First-principles data

low-density amorphous structure of InGaZnO4 at 5.24 grams per cubic centimetre, In atom (neighbours O at 2.10, 2.15, 2.18, 2.27 and 2.33 Å; nearest metal Ga at 2.92 Å; 2.03 Å from the defect) at an O vacancy (charge +1; the missing O was bonded to 2 In and 1 Zn; nearest metals In at 2.0 Å, In at 2.0 Å, Zn at 2.2 Å, Zn at 3.1 Å and Ga at 3.1 Å) by LAK on r2SCAN geometries (remark: not checked against measurements; a learned potential made the glass; the isotropic part lacks core polarization; this form is never the stable one in HSE06) → isotropic ¹¹⁵In hyperfine coupling 885 MHz, principal ¹¹⁵In hyperfine value (smallest in size) 848 MHz, principal ¹¹⁵In hyperfine value (middle in size) 850 MHz, principal ¹¹⁵In hyperfine value (largest in size) 958 MHz
polar orthorhombic (Pca21) ZrO2 with Y on 6.25% of the cation sites, Ce on 3.12% of the cation sites and compensating vacancies on 1.56% of the O sites, stress-free, one quasi-random Zr29Y2CeO63 cell, uniform polarization reversal through the tetragonal structure by HSE06 on r2SCAN+rVV10 geometries → theoretical band gap (at the transition state) 3.88 eV
gas-phase dissociation nOctSH⁻ (in loosely held pieces) → CH3CH2CH2CH2CH2CH2CH2CHSH⁻ + H, parent molecule: 1-octanethiol by ωB97M-V//ωB97X-D3(BJ) (remark: not checked against measurements; the ion is at best metastable) → dissociation energy at 0 K 2.80 eV
isolated system of one neutral manganese atom and one neutral palladium atom, b = 0 trajectory on the lowest electronic state found, as a function of relative translational energy by scalar-relativistic MP2 (remark: not checked against measurements) → distance of closest approach (at 1 eV) 1.820 Å, distance of closest approach (at 30 eV) 1.270 Å, distance of closest approach (at 100 eV) 1.028 Å, distance of closest approach (at 300 eV) 0.810 Å, distance of closest approach (at 1000 eV) 0.602 Å, distance of closest approach (at 3000 eV) 0.4228 Å
dissociation of [FeF2(H2O)4] into [FeF2(OH)(H2O)]⁻, H⁺ and 2 H2O in water by LC-ωPBE-D3(BJ)/SMD//B3LYP-D4 with no outer waters and a literature proton hydration energy (remark: the same calculation in ωB97M-V/SMD missed its lab check; the method's mean absolute error on like measurements is 4.1 log units) → pKa at 25 °C 13.4
amorphous phase of In-Ga-Zn-O with 1:2:1 cation stoichiometry, O atom (bonded to 1 Ga and 2 Zn at 1.83 to 2.00 Å), quenched sample no. 4, free of defects by r2SCAN with semicore states (remark: such values missed their lab check; a learned potential made the glass) → quadrupole coupling C_Q of ¹⁷O 4.04 MHz
SiF4 adsorbed on Si-terminated IrSi(011) (axes b < a < c) by rev-vdW-DF2 → longest F-Si bond length within the adsorbate 1.58 Å
alpha-quartz silicon dioxide, Li_Si by r²SCAN (remark: this charge state isn't settled) → local moment on the Li atom (charge +2, in its PAW sphere) 0.00 μB, local moment on the Li atom (charge 0, in its PAW sphere) -0.01 μB
W(110) (clean surface), reaction RuCpEt(CO)2 → Ru(C5H5)Et(CO)* + CO* (RuCpEt(CO)2 = dicarbonyl(cyclopentadienyl)(ethyl)ruthenium), 1.13 nm² of surface per supercell by optB88-vdW//r2SCAN+rVV10 (remark: not checked against measurements) → reaction energy (from the separated reactants to the adsorbed products) -4.16 eV
a-GaZnO (Ga:Zn = 5:1), O atom (neighbours Ga at 1.83 Å (which has 4 O), Ga at 1.89 Å (3 O), Ga at 1.94 Å (5 O); 2.97 Å from the defect) at an O vacancy (charge +1; the missing O was bonded to 3 Ga; nearest metals Ga at 1.8 Å, Ga at 1.9 Å, Ga at 2.5 Å, Zn at 3.1 Å and Ga at 3.4 Å) by r²SCAN (remark: a learned potential made the glass; this form is never the stable one in HSE06) → net s spin on the atom (in its PAW sphere) 0.007 electrons, net p spin on the atom (in its PAW sphere) 0.048 electrons
bare β-Si3N4(0001), reaction Hf(NEtMe)4 → Hf(NEtMe)3* + NEtMe* (dissociative adsorption), slab model with a 1.50 nm² lateral cell by r2SCAN+rVV10 (remark: other bonds change too) → zero-point correction to the reaction energy (from the separated reactants to the product) 0.06 eV
gaseous ZnBr, name: zinc monobromide by B2GP-PLYP-D3(BJ)//ωB97X-D3(BJ) (remark: not checked against measurements) → vertical ionization energy 8.76 eV, adiabatic ionization energy 8.67 eV, vertical electron affinity 1.90 eV, adiabatic electron affinity 2.18 eV, anion vertical detachment energy 2.60 eV